{"formula": "MgAs4", "sg": "P2_1/c", "xc": "GW (G0W0@r2SCAN)", "onset energy of strong light absorption (abs. coeff. 10/μm) [eV]": 2.112, "R(589 nm) [%]": 35.70, "RI at 589 nm": 3.910, "extinction coefficient at 589 nm": 0.464, "RI at 193 nm": 1.639, "extinction coefficient at 193 nm": 2.572}
{"formula": "TaSi2", "sg": "P3212", "case": "neutral C interstitial, 27-atom cell", "xc": "PBEsol", "density of states within about 0.4 eV of the Fermi energy [states/eV per atom]": 0.292}
{"formula": "orthorhombic Cu2GeSe3", "sg": "Imm2", "case": "Bi_Se center (next to 3 Cu and 1 Ge), on 1 of 15 sublattice sites", "xc": "r2SCAN", "a-axis length [Å]": 4.012, "unit cell dimension b [Å]": 11.84, "unit-cell parameter c [Å]": 5.569, "⟨d⟩ from the doped site to its 4 NNs [Å]": 2.620, "lattice volume change on a per-atom basis [%]": 2.194}
{"formula": "In2Al3As4Sb", "sg": "I-4m2", "xc": "r2SCAN", "a-axis length [Å]": 4.203, "unit-cell parameter c [Å]": 29.74}
{"formula": "Ti5MoCu2", "sg": "I4/mmm", "case": "neutral Cu vacancy, 32-atom cell", "xc": "HSE06", "density of states within about 0.4 eV of the Fermi energy [states/eV per atom]": 0.950}
{"formula": "PtCu3", "sg": "Pm-3m", "xc": "AM05", "density of states within about 0.4 eV of the Fermi energy [states/eV per atom]": 0.489}
{"formula": "(100)-oriented HfTi2Al2 surface", "sg": "P4/mbm", "case": "14.7 Å thick", "xc": "r2SCAN+SOC", "density of states within about 0.2 eV of the Fermi energy [states/eV per atom]": 1.027}
{"formula": "Ti2Pd2AlSb", "sg": "I-42d", "case": "Au substituting for Pd, 1 in 8", "xc": "HSE06", "theoretical max. energy gap near EF [eV]": 0.789, "theoretical energy gap between occupied and unoccupied states [eV]": 0.000}
{"formula": "(11-20)-oriented Ir2RhCo3 surface", "sg": "P3m1", "case": "7.9 Å thick", "xc": "HSE06", "magnetic moment [Bohr magnetons per atom]": 1.2}
{"formula": "(110)-oriented CaInN surface", "sg": "P4/nmm", "case": "10.2 Å thick", "xc": "r2SCAN+D3(BJ)", "workfunction [eV]": 3.5}
{"formula": "HfTi2SiO8", "sg": "Imm2", "case": "neutral V_Ti center (site 2 of 2), 48-atom supercell, referenced to the pure elements", "xc": "PET-OMat-S (machine-learned potential)", "remark": "doubtful: the cell's symmetry or starting geometry may have kept it from a lower structure", "E_f [eV]": 13.2}
{"formula": "α-MgCl2", "case": "2D form, 2L", "xc": "rSCAN", "electron affinity [eV]": 1.9}